When the formation of Mo(NH2)* and F* from Mo(NH2)F* on the Mo/N-terminated β-Mo2N(001) slab is calculated with harmonic transition-state theory on r2SCAN+rVV10//rev-vdW-DF2 (remark: the same calculation in rev-vdW-DF2 missed its lab check on barriers; the program warned about an electronic state), the log10(kf/s⁻¹) at 200 °C is 2.1, the log10(kf/s⁻¹) at 300 °C is 4.1, the log10(kf/s⁻¹) at 400 °C is 5.4 and the log10(k_rev/s⁻¹) at 300 °C, per site at unit coverages is 9.9.

When S at a Σ = 13 (510)[001] symmetric tilt GB in face-centred cubic Cu (one impurity atom per 0.98 nm²) is calculated with RPBE (remark: the same calculation in r2SCAN missed its lab check), the solute segregation energy to the lowest-energy site from a substitutional site in bulk Cu (negative if bound) is -0.90 eV.

In the lab, NiSi2 (Fm-3m) shows a work function of 5.03 eV. When a (211)-oriented surface of nickel disilicide (NiSi2) (Fm-3m) is calculated with RPBE//rev-vdW-DF2 (remark: not checked against measurements), the E_vac − EF is 4.73 eV.

When the etch step (*O)SiF3 + PF5(g) → *OPF4 + SiF4(g) (PF5 breaking the last Si-O back bond; once the site has reacted with 1 HF) on geminal-silanol-terminated α-quartz SiO2(0001) (9.7 OH nm⁻²) (A_cell = 1.44 nm²) is calculated with RPBE//r2SCAN+rVV10 (remark: r2SCAN+rVV10 missed its lab check on barriers; other bonds change too; the saddle covers only part of the step), the activation energy of the reverse reaction starting from the adsorbed products is 1.14 eV.

We ran r2SCAN on r2SCAN+rVV10 geometries on a surface Ni atom (bonded to 6 Al and 3 Ni, and to C of the adsorbate; level with the adsorbate-free surface's top heavy atom; one of 2 alike) beside reacted CF2 (split into CF (on Al and Ni) and F (on Al)) on clean NiAl(110) slab (surface concentration Γ = 1.08 nm⁻²) (remark: other products may be lower) and found that its ground-state partial charge on Ni from Bader analysis is -1.14 e and its Bader charge on core-ionised Ni, counting the hole's positive charge is -0.54 e.

We ran rev-vdW-DF2//r2SCAN+rVV10 on the reaction HfCp(NMe2)3 → Hf(C5H5)(NMe2)2* + NMe2* (HfCp(NMe2)3 = (cyclopentadienyl)tris(dimethylamido)hafnium) at a full inhibitor layer of 1-hexyne (bound by BuCCH → C6H9* + ½ H2; 5.4 per nm²), less one molecule per cell, on bare W(110) (1.48 nm² cell) (remark: not checked against measurements; from a constrained structure, not a true saddle) and found that its ETS relative to the separated reactants is 5.71 eV, its transition-state energy relative to the adsorbed state is 6.22 eV and its shift of the transition-state energy by the inhibitor, inhibited less uninhibited surface, each at its best site is 8.09 eV.

We ran CCSD(T)//ωB97X-D3(BJ) on gaseous GeH3Cl (name: chlorogermane) (remark: not checked against measurements) and found that its adiabatic ionization energy is 11.09 eV, its adiabatic electron affinity is 0.06 eV and its vertical electron detachment energy of the anion is 2.08 eV.

We ran HSE06 on r2SCAN geometries (VASP) on O interstitial at the (111) intrinsic stacking fault in elemental silicon (Si) (Fd-3m) (q = 0, with respect to the lowest-energy site in the bulk) (remark: not checked against measurements) and found that its site energy ΔE for 2-fold Si coordination, 0.0 Å from the central plane of the planar defect is -0.010 eV.

We ran r²SCAN on an isolated [100] nanowire with a diameter of 1.3 nm, made of scandium trialuminide (Al3Sc) (Pm-3m) (32 atoms per unit cell, composition Al24Sc8) and found that its fraction of bulk bonds broken in the ideal cut (bond cutoff 3.47 Å) is 22 % and its fraction of atoms with CN < CN_bulk in the ideal bulk-truncated structure is 62 %.

When the decomposition of surface-bound SiHF2 to surface-bound SiF2 and hydrogen adatom on Mo(321) is calculated with rev-vdW-DF2, the stretched Si-H bond length in the TS geometry (bond breaking) is 2.08 angstrom, the abs(ν_imag) at the TS, rigid slab is 617 cm⁻¹, the total net Bader charge of the adsorbed species in the TS geometry is -0.81 e and the ZPE difference between transition state and initial state is -0.07 eV.

We ran r2SCAN+rVV10 on the reaction Ga(C2H5)3(g) → Ga(C2H5)2* + C2H5* (dissociative adsorption; Ga(C2H5)2 goes to the N atom and C2H5 to the Al atom) at two bonded surface atoms (bare Al and bare N) on clean (10-10) face of AlN (in-plane supercell area 1.23 nm²) (remark: not checked against measurements) and found that its pre-reaction adsorption energy, negative when bound is -2.64 eV and its E_rxn (product vs. separated reactants) is -2.90 eV.

When the reaction Al(Me-amd)* → Al* + Me-amd* on Ni(111) (Me-amd: N,N'-dimethylacetamidinate) is calculated with r2SCAN+rVV10//rev-vdW-DF2 (remark: the same calculation in rev-vdW-DF2 missed its lab check; DFT didn't follow the whole path), the forward barrier Ea,fwd, referenced to the adsorbed reactant is 0.96 eV.

We ran rev-vdW-DF2 on adsorbed OSiO on Ir(111) and found that its smallest bond length between O of the adsorbate and Ir of the surface is 2.12 angstrom, its smallest bond length between Si of the adsorbate and Ir of the surface is 2.33 angstrom and its intramolecular O–Si bond length of the adsorbed species is 1.62 angstrom.

When a free pair of neutral titanium and iron atoms (lowest-energy state found, with respect to the isolated atoms) is calculated with scalar-relativistic LDA (remark: not checked against measurements), the E_int at R = 1.1 Å is 20.81 eV, the E_int at R = 1.2 Å is 7.344 eV, the E_int at R = 1.3 Å is -0.257 eV, the E_int at R = 1.4 Å is -4.213 eV and the E_int at R = 1.5 Å is -6.007 eV.

When one HF molecule in amorphous organosilicate dielectric (SiCOH) with a CH2 bridge fraction of 0.25 (model composition Si32C16O48H32) (most stable site in a single supercell, center 2.03 Å from the nearest unperturbed host atom, shortest guest–host distance d(H–O) = 1.55 Å) is calculated with r2SCAN+rVV10 (remark: not checked against measurements; the glass is a bond-switching model), the ΔE_sol (free gas → dissolved state, negative if exothermic) is -0.58 eV and the zero-point energy (ZPE) contribution to the energy of solution is 0.07 eV.

When cyclic C(CH2CH3)CH2CH2CH2CH2 adsorbed on the Ru(10-11) surface is calculated with rev-vdW-DF2 (remark: this method missed its lab check), the E_form using CH4 gas and H2 gas as references is 4.25 eV.

We ran PBE0-D3(BJ)//ωB97X-D3(BJ) on gaseous Sb(iPr)Cl2 (name: dichloro(isopropyl)antimony) (remark: not checked against measurements) and found that its first vertical ionization energy is 9.04 eV, its adiabatic ionization energy is 8.57 eV, its adiabatic electron affinity is 1.58 eV and its vertical electron detachment energy of the anion is 3.22 eV.

We ran HSE06 on the Al_In-H complex near the amorphous Al2O3/bixbyite In2O3(001) interface (1.1 Å from interface 1, on the bixbyite In2O3 side) (remark: one site in one model; not checked against measurements) and found that its binding energy (positive if bound) relative to interstitial H 7.3 Å into the bixbyite In2O3 (Fermi level at the VBM of bixbyite In2O3) is -0.52 eV, its binding energy (positive if bound) relative to interstitial H 7.3 Å into the bixbyite In2O3 (Fermi level at mid-gap of bixbyite In2O3) is 1.04 eV and its binding energy (positive if bound) relative to interstitial H 7.3 Å into the bixbyite In2O3 (Fermi level at the CBM of bixbyite In2O3) is 1.04 eV.

When an arsenic-on-oxygen substitution in baddeleyite-type hafnium(IV) oxide (O site surrounded by 3 Hf atoms averaging 2.08 Å away, m_tot(q = +5) = 0 μB, m_tot(q = +4) = 1 μB, q = +4 not in its ground-state configuration) is calculated with HISS (remark: it has rearranged away from the named sites; one charge is never the lowest (negative U)), the generalised configuration coordinate offset ΔQ between the +5 and +4 charge states is 6.24 amu^½ Å and the largest atom displacement on changing charge state, +5/+4 is 0.49 angstrom.

We ran r2SCAN+rVV10 on CH4 adsorbed on bare bixbyite-structured Y2O3(111) (not dissociated, surface concentration 0.52E14 cm-2) and found that its adsorption-induced deformation energy of the surface is 0.01 eV, its E(adsorbate in adsorbed geometry) − E(relaxed free adsorbate) is 0.01 eV, its interaction energy of adsorbate and substrate frozen in their adsorbed geometries is -0.36 eV, its non-local dispersion part of the adsorption energy is -0.13 eV, its zero-point energy change upon adsorption (ΔZPE) is 0.04 eV and its highest harmonic wavenumber of the adsorbate is 3145 cm⁻¹.

When the reaction Cl* + SiMe3(NMe2) → NMe2* + SiMe3Cl (SiMe3(NMe2) = (dimethylamino)trimethylsilane) on β-phase Si3N4 (0001) facet with areal densities [Cl] = 6.0 nm⁻² and [NH] = 6.0 nm⁻² (in-plane cell area 1.50 nm²) is calculated with HSE06-D3(BJ)//r2SCAN+rVV10 (remark: not checked against measurements), the ΔE_rxn (separated reactants → adsorbed products) is -0.60 eV, the overall energy change of reaction from isolated reactants to isolated products is -0.21 eV and the desorption energy of the gaseous by-product is 0.39 eV.

When InPdLu (P-62m) (at the r2SCAN equilibrium geometry) is calculated with r2SCAN + Boltzmann transport with a constant mean free path (remark: not checked against measurements), the three-axis average of the transverse orbital MR at a field-mean free path product of 100 T nm is 2.4 %, the three-axis average of the transverse orbital MR at a field-mean free path product of 1000 T nm is 52 %, the ordinary (orbital) longitudinal magnetoresistance averaged over three axes at a field–mean-free-path product of 100 T nm is 0.96 % and the ordinary (orbital) longitudinal magnetoresistance averaged over three axes at a field–mean-free-path product of 1000 T nm is 15 %.

When the gas-phase dissociative ionization e⁻ + Ir(iPr-amd)(CO)2 → Ir(CO)2 + iPr-amd⁺ (rearranged) + 2 e⁻ (iPr-amd: N,N'-diisopropylacetamidinato) is calculated with B2GP-PLYP-D3(BJ)//ωB97X-D3(BJ) (remark: not checked against measurements), the thermodynamic threshold (T = 0 K) is 10.27 eV.

When an O atom (bonded to 2 In and 2 Zn; 2.48 Å from the defect) at an O vacancy (charge +2; the missing O was bonded to 3 In; nearest metals In at 2.5 Å, In at 2.5 Å, In at 2.5 Å, In at 3.3 Å and Zn at 3.4 Å) in a-InGaZnO (In:Ga:Zn = 2:1:2) is calculated with LAK on r2SCAN geometries (remark: such values missed their lab check; a learned potential made the glass; includes a lasting rearrangement of the glass), the ¹⁷O C_Q is -1.43 MHz.